SOGGA predicts that indium tin antimonide (InSnSb2) in R-3m has a density of states within about 0.4 eV of the Fermi level of 0.520 states/eV per atom. rev-vdW-DF2 gives ZrTiSn2S4Se4 in P-1 (remark: doubtful: it relaxed to a cell whose proportions differ from the given one's by over 8%) a formation energy of -0.86 eV/atom. r²SCAN+SOC predicts that neutral Sn(Zr) in Zr-Cu-Sn compound ZrCuSn in P31m (27-atom cell) has a density of states within about 0.4 eV of the Fermi level of 0.422 states/eV per atom. r2SCAN predicts that nickel iridium silicide (NiIr2Si2) in C2/m has a density of states within about 0.4 eV of the Fermi level of 0.438 states/eV per atom, a shear modulus (Hill average) of 47.97 GPa, a Young's modulus (Hill average) of 134.6 GPa, a Poisson's ratio (Hill average) of 0.403, a longitudinal speed of sound in a polycrystal of 4.881 km/s and a transverse speed of sound in a polycrystal of 1.969 km/s. vdW-DF3-opt1 predicts that Ta4FeZn in P4/mcc has a density of states within about 0.4 eV of the Fermi level of 1.071 states/eV per atom. MS-PBEl predicts that palladium cobalt nickel germanide (Pd4Co3NiGe4) in I-42m has a calculated band gap of 0.00 eV. LDA predicts that a neutral Cl-on-Br antisite in Cs2RuCl2Br4 in I4/mmm (36-atom cell) has a net spin moment of the cell of 7.999 μB and a largest spin moment on one atom of 1.406 μB. r2SCAN gives the (110) surface plane of Ba-Au-Cu compound Ba2AuCu in Fm-3m (5.5 Å film) (remark: doubtful) a density of states within about 0.2 eV of the Fermi level of 0.950 states/eV per atom. BEEF-vdW predicts that a two-dimensional structure of tantalum tin sulfide (TaSn2S6) in C2/m (1 layer) has a density of states within about 0.2 eV of the Fermi level of 0.184 states/eV per atom. r2SCAN gives the (10-10) surface of Mg2Ir3Sb in P-3m1 (11.5 Å film) a work function of 4.14 eV. PBEsol predicts that P(Se) in CdZn4S4Se in I-4m2 (1 in 5) (remark: doubtful) has a substitution energy of 2.02 eV. PBEsol predicts that the (101) surface plane of Co-Au-Sn compound CoAuSn4 in P4/mmm (14.8 Å film) has a density of states within about 0.2 eV of the Fermi level of 0.548 states/eV per atom. r2SCAN predicts that the (001) surface of Ti5VGa6 in Immm (5.8 Å film) has a mean distance to the nearest neighbour of 2.748 Å, a distance between the film's outermost nuclei of 3.974 Å and a shortest distance between two atoms of 2.693 Å. vdW-DF2 gives a neutral Pd-on-Al antisite in Hf2PdAl3 in P63/mmc (36-atom cell) a density of states within about 0.4 eV of the Fermi level of 0.817 states/eV per atom. rev-vdW-DF2 gives PdPtSi2S6 in Cm a formation energy of -0.62 eV/atom. HSE06 predicts that the (110) surface of BeGeSb2 in I-42d (6.2 Å film) (remark: doubtful: it includes the strain energy of another functional's geometry) has a surface energy of 0.84 J/m2.